Calculated properties

Task: estimate the ωB97X-D3(BJ) result for the vapor-phase conversion of WCl₆ and SiH₃ into WCl₅ and SiH₃Cl by an abstraction mechanism.
Answer: length of the first reactant's tungsten–chlorine bond undergoing reaction 2.27 Å, W–Cl Mayer bond order in the first reactant (reacting bond) 1.17 and W partial charge in the first reactant (Hirshfeld scheme) 0.57 e